First-principles data

We ran DFT-r2SCAN on CdF₆MgPd [P3̄1c] and found that its formation enthalpy is -2.54 eV per atom. We ran DFT-r2SCAN on As₂BaTa₂ [I4/mmm] and found that its formation enthalpy is -0.78 eV per atom. When AsNaO₅Pd [C2/c] is calculated with DFT-r2SCAN, the main component V_zz of the EFG tensor at Na is 1.90 ×10²¹ V/m², the Na-site field-gradient asymmetry parameter is 0.23, the Na quadrupolar coupling constant C_Q (absolute value) is 4.78 MHz, the maximum sodium nuclear quadrupole resonance (NQR) frequency is 2.41 MHz, the main component V_zz of the EFG tensor at As is -1.50 ×10²¹ V/m² and the As-site field-gradient asymmetry parameter is 0.69. When KO₈PrS₂ [P1̄] is calculated with DFT-r2SCAN, the energy separation ΔE to the next valence band is 0.03 eV. We ran r²SCAN+rVV10 on OSeTa [P2₁/c] and found that its n(Ta 5d) per atom summed over filled states is 3.1, its mean energy of the filled tantalum 5d states measured from the valence band edge is -3.75 eV, its n(O 2p) per atom summed over filled states is 4.8, its mean energy of the filled oxygen 2p states measured from the valence band edge is -5.63 eV, its n(Se 4p) per atom summed over filled states is 4.3 and its mean energy of the filled selenium 4p states measured from the valence band edge is -3.06 eV. We ran DFT-r2SCAN on MoSi2-type Al₂Os and found that its main component V_zz of the EFG tensor at Al is -1.42 ×10²¹ V/m², its Al-site field-gradient asymmetry parameter is 0.00, its Al quadrupolar coupling constant C_Q (absolute value) is 5.04 MHz and its maximum aluminum nuclear quadrupole resonance (NQR) frequency is 1.51 MHz. We ran r²SCAN+rVV10 on ordered Rb₀.₅Na₀.₅InI₄ [P3̄] and found that its energy above the convex hull is 15 meV atom⁻¹, its cohesive energy is 2.52 eV per atom, its mass density is 4.34 g/cc and its formation energy per atom including spin-orbit coupling is -0.933 eV per atom. We ran DFT-r2SCAN on Sr3CaAl8 [P3m1] and found that its unscreened free-electron (Drude) plasma energy is 4.44 eV, its lowest bare plasma energy over all polarisations is 3.94 eV, its lowest-energy plasmon is 12.55 eV, its −ε′/ε″ (633 nm) is 0.33, its solar absorptance α_s (opaque) is 34 % and its visible light transmittance of a 10 nm film is 27 %. We ran DFT-r2SCAN on BaLa2Rh9 [R-3m] and found that its hyperbolic bandwidth is 0.00 eV and its mean ε2 over 800–2500 nm (interband only, no Drude term) is 53. We ran r²SCAN+U on Cl₉Cu₂FeK₃ [P3̄m1] and found that its net spin moment is 0.27 μ_B/atom. We ran r²SCAN+rVV10 on Ag₂Br₇Rb₃ [I4/mmm] and found that its formation enthalpy is -1.20 eV per atom. When Ca₂LaS₄Sr [P2/m] is calculated with DFT-r2SCAN, the abs. cross section per particle volume (small sphere in water, 400–700 nm) is 3.4 μm²/μm³ and the abs. cross section per particle volume (small sphere in water, 700–1350 nm) is 24 μm²/μm³. We ran r²SCAN+rVV10 on I₆Na₃Pr [C2] and found that its energy separation ΔE to the next valence band is 0.00 eV. When IrPt₄Zn₅ [P4/mmm] is calculated with DFT-r2SCAN, the interband ε_2 at 0.5 eV is 49, the interband ε_2 at 0.75 eV is 34, the interband ε_2 at 1 eV is 25, the interband ε_2 at 1.25 eV is 18, the interband ε_2 at 1.5 eV is 16 and the interband ε_2 at 2 eV is 13. When Th2Cr2C3 [C2/m] is calculated with DFT-r2SCAN, the resistivity × MFP, worst axis is 51.8 ×10⁻¹⁶ Ω m². We ran DFT-r2SCAN on AgLaMg [P6̄2m] and found that its resistivity × MFP, worst axis is 21.8 ×10⁻¹⁶ Ω m². We ran DFT-r2SCAN on AgPd₃Zn [C2/m] and found that its n(Pd 4d) per atom summed over filled states is 9.5, its occupied Pd 4d band center relative to the Fermi level is -2.42 eV, its n(Ag 4d) per atom summed over filled states is 9.8, its occupied Ag 4d band center relative to the Fermi level is -4.35 eV, its n(Zn 3d) per atom summed over filled states is 10 and its occupied Zn 3d band center relative to the Fermi level is -7.07 eV. We ran DFT-r2SCAN on InPdTi₂ [P4/mmm] and found that its ħω_p is 3.52 eV, its root-mean-square Fermi velocity is 4.19 ×10⁵ m/s, its resistivity–mean free path product (ρλ) is 17.6 ×10⁻¹⁶ Ω m², its lowest Drude plasma frequency is 2.53 eV, its ω_p,max is 3.92 eV and its resistivity–mean free path product along the best axis is 14.0 ×10⁻¹⁶ Ω m². We ran DFT-r2SCAN on BaCu₂S₄Sn [P3₁21] and found that its slope of E_g versus pressure is 45.8 meV/GPa, its calculated band gap volume deformation potential is -2.70 eV, its calculated rate of change of the minimum vertical gap with the natural logarithm of volume is -2.65 eV and its hydrostatic bulk modulus is 59.0 GPa. When AcCs₃O₈Ta₂ [P3̄m1] is calculated with DFT-r2SCAN, the volume per atom is 22.4 Å³/atom. When NbMn2 [P63/mmc] is calculated with DFT-r2SCAN, the maximum spin moment within an atomic sphere is 2.98 μ_B and the relative energy of the lowest-lying non-altermagnetic spin structure (lowest altermagnet taken as zero) is -72 meV per magnetic atom. When BaZn2In2 [I4/mmm] is calculated with DFT-r2SCAN, the Zn quadrupolar coupling constant C_Q (absolute value) is 4.63 MHz, the maximum zinc nuclear quadrupole resonance (NQR) frequency is 1.39 MHz, the main component V_zz of the EFG tensor at In is -8.57 ×10²¹ V/m², the In-site field-gradient asymmetry parameter is 0.00, the In quadrupolar coupling constant C_Q (absolute value) is 160 MHz and the maximum indium nuclear quadrupole resonance (NQR) frequency is 26.7 MHz. When Ge₂NiPt [Pmc2₁] is calculated with DFT-r2SCAN, the mean ε2 over 800–2500 nm (interband only, no Drude term) is 34. When Al₂CuPd₉ [P4/mmm] is calculated with DFT-r2SCAN, the formation enthalpy is -0.42 eV per atom.